rev-vdW-DF2 predicts that the elementary step IrCl* → Ir* + Cl* on Ir(111) in the presence of 16.5 preadsorbed Si* per nm² (surface cell area 1.03 nm²) (remark: this method missed its lab check on clean surfaces' barriers; the surface itself rearranges; the layer has a lower arrangement that the search missed; the saddle has no imaginary mode on a rigid slab; counts from the reactant's rearranged layer; the top may be too high, as its layer is in a higher form than the reactant's; the layer is metastable) has an Ea of the reverse step, with the products adsorbed apart as the reference of 0.99 eV.

PBEsol gives TiO2 in the rutile structure with Al on 2 of the Ti sites and 1 O site left vacant in 8 formula units (lowest arrangement found, (101) film strained 50% of the way to the lattice of IrO2, space group P1, the ideal rutile cell's axes, single domain at 0 K and fixed strain) (remark: the same calculation in r2SCAN+rVV10 missed its lab check; undoped rutile TiO2 comes out much too soft) an isotropic average of the static dielectric tensor of 45.9, a zero-frequency dielectric constant for E ⊥ film plane of 67.7, a static dielectric tensor component εaa of 30.0, a static permittivity εb of 29.1 and a static dielectric constant along c of 78.5.